Simulation summary

Compound  Space group  Case  Functional  Remark  Result
amorphous In-Ga-Zn oxide (In:Ga:Zn = 4:1:1)  -  O atom (neighbours Ga at 1.82 Å (which has 4 O), In at 2.06 Å (4 O), In at 2.08 Å (6 O)), defect-free, quenched sample 2, 1 eV broadening, energy scale calibrated to ZnO's measured peak  LAK with a full core hole on r2SCAN geometries  such values missed their lab check; a learned potential made the glass  O K-edge onset energy (σ = 0.25 Mb) 532.18 eV; center of mass of the O K-edge XAS spectrum between 528 and 548 eV 538.56 eV; O K-edge NEXAFS peak position (1st of 3) 534.5 eV; energy of the 2nd of 3 peaks in the O K-edge XANES 536.4 eV; O K-edge XAS peak energy E_peak (3rd of 3) 544.7 eV
NH3 adsorbed on fluorinated α-Al2O3(0001), with 15.3 bridging F per nm²  -  coverage 0.73 per nm², intact  r2SCAN+rVV10  -  smallest interatomic distance between non-bonded adsorbate N and surface Al atoms 3.16 Å; largest N-H bond length change, adsorbed minus free molecule 0.000 Å
gas-phase dissociation SH(OEt) → SH + OEt  -  -  ωB97M-V//ωB97X-D3(BJ)  not checked against measurements; a structure keeps a stray imaginary mode  0 K bond dissociation energy 2.53 eV
gas-phase dissociation Rh(acac)(cod) → Rh(cod) + acac  -  acac: acetylacetonato, cod: 1,5-cyclooctadiene  r2SCAN-D4//ωB97X-D3(BJ)  not checked against measurements  0 K bond dissociation energy 4.42 eV
α-cristobalite SiO₂(101) surface with 4.9 single silanols/nm²  -  etch step (*O)3SnF + HF(g) → (*O)2SnF2···*OH (HF adding across the Sn-O back bond; Sn in place of the reacting Si atom), 1.63 nm² cell  transition-state theory on HSE06-D3(BJ)//r2SCAN+rVV10 with a CCSD(T) cluster correction  r2SCAN+rVV10 missed its lab check on barriers; a lower adsorbed state, with the proton already passed, may exist  log₁₀ of the surface reaction rate constant k (s⁻¹) from the adsorbed state at 25 °C 8.6; log₁₀ of the surface reaction rate constant k (s⁻¹) from the adsorbed state at 250 °C 10.5; log₁₀ of the surface reaction rate constant k (s⁻¹) from the adsorbed state at 600 °C 11.6
clean W(110)  -  trimethoxy(propyl)silane adsorbed, 1.13 nm² cell  optB88-vdW//r2SCAN+rVV10  not checked against measurements; the adsorbed molecule has a nearly broken bond  energy change on adsorption of the intact molecule (negative if bound) -2.00 eV
cyclo[C(C(C)(CH₂))CHCHCCHCH]_ad + O_ad → cyclo[C(C(C)(CH))CHCHCCHCH]_ad + OH_ad on the (101̄1) surface of Ru  -  -  RPBE//rev-vdW-DF2  not checked against measurements  reaction energy for separately adsorbed reactants and products 0.64 eV
AbA-BcB-CaC-stacked WS₂/MoS₂/WS₂ heterotrilayer (bottom layer first)  -  sites lettered from the bottom, anions in capitals, strained to a common lattice  HSE06 on r2SCAN+rVV10 geometries  not checked against measurements  CBM weight on layer 2 from the bottom 100 %; CBM weight on layer 3 from the bottom 0.00 %
α-phase AlF₃(112̄0)  -  reaction Al(hfac)2* + F* → Al vacancy + AlF(hfac)2(g) at a top Al atom (originally bonded to 5 F), 1.39 nm² cell  RPBE//r2SCAN+rVV10  not checked against measurements; a state may be metastable  etch product desorption energy 0.81 eV
a-InGaZnO₄ (cooling rate 270 K/ps)  -  24 In atoms, defect-free, quenched sample 4  DFT (r2SCAN)  such values missed their lab check, which had only other elements; a learned potential made the glass  avg. ¹¹⁵In QCC magnitude (C_Q, all sites) 200 MHz; mean absolute ¹¹⁵In quadrupolar coupling constant C_Q over the 11 sites coordinated by 5 O atoms 217 MHz; mean absolute ¹¹⁵In quadrupolar coupling constant C_Q over the 12 sites coordinated by 6 O atoms 192 MHz
Sc/F co-substituted polar orthorhombic Hf₀.₅Zr₀.₅O₂, Sc at 6.25% of the cation sublattice and F at 3.12% of the anion sublattice  -  stress-free, one quasi-random Hf15Zr15Sc2O62F2 cell, uniform polarization reversal with oxygen crossing the cation planes, through Pbcm  DFT (LDA)  not checked against measurements  barrier height for polarization switching 141.2 meV per formula unit; energy of the switched state referenced to the as-built state, dopants staying on the same sites 1.0 meV per formula unit; Psp (half the switching charge along c) 65.2 μC cm⁻²
tetragonal YNi₂Si₂  I4/mmm, #139  averaged over orientations, single crystal with fully diffuse surfaces  PBEsol + a Boltzmann size-effect model  not checked against measurements; its bulk resistivity comes from a calculation that missed its lab check  ρ(295 K) of a square wire, w = h = 5 nm 39.1 uOhm cm; ρ(295 K) of a square wire, w = h = 10 nm 28.2 uOhm cm; ρ(295 K) of a square wire, w = h = 20 nm 22.7 uOhm cm; ρ(295 K) of a square wire, w = h = 50 nm 19.5 uOhm cm